Computed values

monoclinic ThZrTiO6 (space group Cm), +1.6% axial strain in the [100] direction by DFT (r2SCAN) => volume 13.9 Å³ per atom